r2SCAN meta-GGA run on Si (Fd-3m), interstitial Fe at the 30° Shockley partial, Burgers vector 1/6⟨112⟩, line along ⟨110⟩, glide plane (111), core structure: glide set, with its core atoms paired along the line, one defect per 15.4 Å of line finished: Fe nearest-neighbour distance at the dislocation core (q = +1) = 2.37 angstrom, Loewdin partial charge of the iron atom at the dislocation core, for overall defect charge +1 = 0.75 e, Hirshfeld μ(Fe), core site, charge state +1 = 2.41 μB, core-centre distance of the minimum-energy site, charge +1 = 4.7 angstrom, excess Voronoi cell volume in the defect-free core at its preferred segregation site (charge state +1) = -2.2 %